First-principles data

| Compound | Case | Functional | Remark | Result |
|---|---|---|---|---|
| P43212 Y2Ge2O7(001) on P42/mmc PtS(101) | - | r²SCAN+rVV10 | - | shortest distance across 2.03 Å |
| K(110) on SrMoO4(112) (scheelite structure) | - | r²SCAN+rVV10 | this method failed its lab check | work of separation 0.59 J/m²; work of adhesion (at most twice the metal's surface energy) 0.26 J/m²; contact angle 0 degrees |
| Ba(110) on N-terminated Ta$_2$N(11$\bar{2}$1) (ε-Fe2N structure) | - | r²SCAN+rVV10 | - | work of separation 1.56 J/m²; work of adhesion (at most twice the metal's surface energy) 0.80 J/m²; contact angle 0 degrees; spacing 1.73 Å |
| junction between SrSnO$_3$ and LaScO$_3$, (001) orientation, at the in-plane lattice constant of LaScO$_3$ | - | a dielectric-dependent hybrid + SOC | - | hole barrier from the first layer into the second -0.590 eV; calculated first layer's gap 4.255 eV; calculated second layer's gap 6.168 eV |
| cubic VN(100) on cubic Mg$_2$Ge(110) | - | r²SCAN+rVV10 | - | shortest distance across 2.19 Å; interface dipole -0.25 eV |
| monolayer GaS on IrTe2 | - | r²SCAN+rVV10 | - | unrelaxed work of separation 0.253 J/m²; spacing 3.457 Å; work function of the contact 5.114 eV; change of vacuum level on adding the sheet -0.329 eV |
| cubic RbAu(110) on orthorhombic BaMgF$_4$(010) | - | r²SCAN+rVV10 | - | work of separation 0.65 J/m²; shortest distance across 2.68 Å; interface dipole -0.68 eV |
| cubic FeNi$_3$(100) on δ-NbN(100) | - | r²SCAN+rVV10 | - | work of separation 2.90 J/m²; shortest distance across 2.08 Å; contact potential 1.89 eV |
| I4/mcm CuAl2(101) on P63/mmc Be(0001) | - | r²SCAN+rVV10 | - | work of separation 2.46 J/m²; shortest distance across 2.23 Å; contact potential -0.80 eV |
| 1T'-MoTe$_2$(001) on orthorhombic KO(111) | - | r²SCAN+rVV10 | - | shortest distance across 3.39 Å; interface dipole 2.63 eV |
| hexagonal AlN(10$\bar{1}$0) contacted by pyrite-type PdAs$_2$(100) | - | r²SCAN+rVV10 with HSE06 band edges | this method failed a lab check: a barrier's change between two metals on one substrate | electron barrier 2.88 eV; hole barrier 2.76 eV |
| hexagonal WC(11$\bar{2}$0) on monoclinic Lu$_2$WO$_6$(100) | - | r²SCAN+rVV10 | - | shortest distance across 2.02 Å; interface dipole 0.80 eV |
| cubic Sr$_3$SnO(100) on rhombohedral Bi$_2$Te$_3$(0001) | - | r²SCAN+rVV10 | this method failed a lab check: work of separation | work of separation 1.33 J/m² |
| cubic ZrO$_2$(111) on hexagonal InN(0001)A | - | r²SCAN+rVV10 | - | work of separation 0.81 J/m²; shortest distance across 1.49 Å; interface dipole -0.30 eV |
| I4/mmm SnF4(001) on I41/amd ScPO4(110) | - | r²SCAN+rVV10 with HSE06 band edges | - | valence offset (film less substrate) -3.08 eV; conduction offset (film less substrate) -4.25 eV |
| H as an interstitial at the interface of Ti5Si3(0001) on Si(111) | 1.95×10¹⁴ per cm² | HSE | an idealized interface; the same calculation in r2SCAN failed its lab check | shift of the electron barrier (doped less clean) -0.07 eV |
| P63/mcm Hf5Al3N(10-10) on Fd-3m ZnAl2S4(110) | - | r²SCAN+rVV10 with HSE06 band edges | this method failed a lab check: a barrier's change between two metals on one substrate | electron barrier 0.97 eV; hole barrier 2.44 eV |
| AlB2-type YSi$_2$(10$\bar{1}$0) on orthorhombic In$_4$Se$_3$(010) | - | r²SCAN+rVV10 | - | shortest distance across 2.94 Å; interface dipole 0.01 eV |
| tetragonal Y$_2$BiO$_2$(001) on tetragonal CoPt(001) | - | r²SCAN+rVV10 | - | work of separation 3.78 J/m²; shortest distance across 3.10 Å; contact potential -1.13 eV |
| crystalline V3ScN4 on amorphous HfO2 with 7 O/nm² between them | - | r²SCAN with HSE06 band edges | a learned potential made the glass; doubtful | hole barrier 4.226 eV |
| a-SiO$_2$/largely crystalline HfO$_2$ stack with a dipole layer of 75% Nb/25% Li oxide | - | r²SCAN with HSE06's opening | a learned potential made the glass | calculated slab gap 4.111 eV |
| trigonal HfTe$_2$(0001) on tetragonal Sr$_3$SiO$_5$(100) | - | r²SCAN+rVV10 | - | shortest distance across 3.26 Å; interface dipole 1.26 eV |
| Sc/6H-SiC(000$\bar{1}$) contact | - | r²SCAN with HSE06 band edges | this method failed its lab check | electron barrier 0.80 eV; hole barrier 2.10 eV |
| tetragonal Rb$_2$CaH$_4$(001) on cubic Sc$_2$O$_3$(100) | - | r²SCAN+rVV10 | - | work of separation 1.13 J/m²; shortest distance across 2.02 Å; interface dipole -0.32 eV |
| a-Al$_2$O$_3$ with a crystalline AlOs overlayer, with 7 O/nm² at the interface | - | r²SCAN | a learned potential made the glass | work function of the parted electrode 5.019 eV; unrelaxed work of separation 2.918 J/m² |
| monolayer MoTe2 on NbSe2 | - | r²SCAN+rVV10 with HSE06 band edges | this method failed a lab check: a barrier's change between two contacts, against spectra | electron barrier 1.36 eV; hole barrier 0.016 eV |
| hexagonal AuSn(10$\bar{1}$0) on γ-Bi$_2$MoO$_6$(110) | - | r²SCAN+rVV10 | this method failed a lab check: work of separation | work of separation 0.58 J/m² |
| a-Al$_2$O$_3$ with a crystalline W$_3$Au overlayer | - | r²SCAN | a learned potential made the glass | work function of the parted electrode 4.882 eV; unrelaxed work of separation 2.243 J/m² |
| In(101) on WO$_2$(111) (tugarinovite structure) | - | r²SCAN+rVV10 | - | work of separation 0.95 J/m²; work of adhesion (at most twice the metal's surface energy) 0.95 J/m²; contact angle 33 degrees; spacing 2.15 Å |
| fcc Co(100) on tetragonal AlInP$_2$(001) [zincblende (100)] | - | r²SCAN+rVV10 | - | shortest distance across 2.18 Å; interface dipole 0.48 eV |
| Ag(111) on CdF$_2$(111) (fluorite structure) | - | r²SCAN+rVV10 | - | spacing 2.34 Å |
| ZrVSi/SiGe(001) contact | - | r²SCAN | - | interface energy 0.70 J/m² |